DFT results

Zr3N2O3 [#36], -1.5% (001) biaxial strain
functional: DFT (PBE)
direction-averaged hole mass mh (harmonic mean): 1.667 mₑ
strain energy Es: 7.589 meV per atom
average in-plane stress (tensile positive): -5.428 GPa

Mg2CdCaSe4 [#8], +1% (001) biaxial strain
functional: GLLB-SC
remark: doubtful
direction-averaged hole mass mh (harmonic mean): 0.804 mₑ

ScGaO3 [#155], at a pressure of 4 GPa
functional: GLLB-SC
remark: doubtful
direction-averaged hole mass mh (harmonic mean): 1.983 mₑ

CdZn3S4 [#156], shear strain of +4.5% between the [0001] and [11-20] directions
functional: DFT (PBE)
direction-averaged hole mass mh (harmonic mean): 0.568 mₑ
strain energy Es: 3.124 meV per atom
shear stress τ: 1.035 GPa

Cd3S2Se [#156], (10-10)-plane biaxial strain: -3%, cell clamped out of plane
functional: DFT (PBEsol)
direction-averaged hole mass mh (harmonic mean): 0.293 mₑ
strain energy Es: 20.89 meV per atom
average in-plane stress (tensile positive): -4.382 GPa

SiO2 [Pccn]
functional: r2SCAN meta-GGA
remark: doubtful
direction-averaged hole mass mh (harmonic mean): 2.284 mₑ

BaPbSn2O6 [#123]
functional: r2SCAN meta-GGA
remark: doubtful
direction-averaged hole mass mh (harmonic mean): 1.481 mₑ

HgZn5S6 [#156]
functional: vdW-DF-cx
direction-averaged hole mass mh (harmonic mean): 0.505 mₑ

Mo2S3Te [#44]
functional: DFT-LDA
remark: doubtful: the gap is so narrow that the bands may be inverted
direction-averaged hole mass mh (harmonic mean): 2.127 mₑ

LiBS2 [#156], +1% axial strain in the [0001] direction
functional: rev-vdW-DF2
direction-averaged hole mass mh (harmonic mean): 0.863 mₑ
strain energy Es: 0.555 meV per atom
uniaxial stress (tension positive): 1.170 GPa

GeSiO4 [#69], at a pressure of 8 GPa
functional: GLLB-SC
remark: doubtful
direction-averaged hole mass mh (harmonic mean): 2.396 mₑ

In4Ga4SSe7 [P3m1]
functional: r2SCAN meta-GGA
direction-averaged hole mass mh (harmonic mean): 0.241 mₑ

BaCaMn2O6 [#187]
functional: DFT (PBE)
remark: doubtful: the gap is so narrow that the bands may be inverted
direction-averaged hole mass mh (harmonic mean): 2.884 mₑ

InAl2P3 [P3m1], +2.4% shear strain between [0001] and [1-100]
functional: DFT (PBE)
direction-averaged hole mass mh (harmonic mean): 0.300 mₑ
strain energy Es: 1.437 meV per atom
shear stress τ: 0.841 GPa

cubic SrHfO3 [Pm-3m], at 9 GPa
functional: BLYP
remark: doubtful
direction-averaged hole mass mh (harmonic mean): 1.294 mₑ

YSeH [P-6m2], +1.5% biaxial strain in the (0001) plane
functional: DFT-LDA
direction-averaged hole mass mh (harmonic mean): 0.190 mₑ

LaScO3 [#156]
functional: SCAN
direction-averaged hole mass mh (harmonic mean): 2.018 mₑ

LaYAlGaO6 [R3], +3% biaxial strain in the (0001) plane, other dimensions held
functional: r2SCAN meta-GGA
direction-averaged hole mass mh (harmonic mean): 1.140 mₑ

Zn2ZrTiO6 [C2/m], +1% biaxial strain in the (001) plane
functional: DFT (PBEsol)
remark: doubtful
direction-averaged hole mass mh (harmonic mean): 1.996 mₑ

BiCu2InO4 [#10]
functional: LAK
direction-averaged hole mass mh (harmonic mean): 1.232 mₑ

GaAlPAs [#156], +0.5% (0001) biaxial strain
functional: DFT (PBEsol)
direction-averaged hole mass mh (harmonic mean): 0.204 mₑ
strain energy Es: 0.548 meV per atom
average in-plane stress (tensile positive): 0.884 GPa

SiH [#164], -3% (0001) biaxial strain
functional: r2SCAN meta-GGA
remark: doubtful
direction-averaged hole mass mh (harmonic mean): 0.279 mₑ

Ga2AlPAs2 [I-4m2]
functional: DFT (PBE)
direction-averaged hole mass mh (harmonic mean): 0.157 mₑ
Hill-averaged shear modulus GH: 43.38 GPa
aggregate Young's modulus Y (VRH): 107.2 GPa
C11: 133.0 GPa
C12: 22.42 GPa

Mg4CdZnAs4 [#6], (100)-plane biaxial strain: -1.5%, cell clamped out of plane
functional: DFT (PBEsol)
direction-averaged hole mass mh (harmonic mean): 0.287 mₑ
strain energy Es: 4.239 meV per atom
average in-plane stress (tensile positive): -2.160 GPa

La2BiAlO6 [P-6m2]
functional: optB88-vdW
direction-averaged hole mass mh (harmonic mean): 0.932 mₑ

cubic perovskite RbNbO3
functional: WC
remark: doubtful
direction-averaged hole mass mh (harmonic mean): 1.420 mₑ

InGa2AlAs4 [Pm]
functional: DFT-LDA
direction-averaged hole mass mh (harmonic mean): 0.059 mₑ

Bi3SbS3Te3 [#160], -1% axial strain in the [1-100] direction
functional: DFT-LDA
direction-averaged hole mass mh (harmonic mean): 0.191 mₑ
strain energy Es: 0.541 meV per atom
uniaxial stress (tension positive): -0.622 GPa

InSn2NbO6 [#123]
functional: DFT (PBE)
direction-averaged hole mass mh (harmonic mean): 0.691 mₑ

ZrPtS2Se2, two-dimensional structure, +3% uniaxial strain along the shortest lattice vector
functional: GFN1-xTB (tight binding)
direction-averaged hole mass mh (harmonic mean): 1.371 mₑ
strain energy Es: 5.299 meV per atom
uniaxial membrane stress (negative in compression): 1.504 N/m

Mo4Se7S, two-dimensional structure, in-plane εxx = εyy = +1%
functional: DFT (PBE)
direction-averaged hole mass mh (harmonic mean): 0.610 mₑ

Mo4S7Se [#156]
functional: optB88-vdW
direction-averaged hole mass mh (harmonic mean): 0.963 mₑ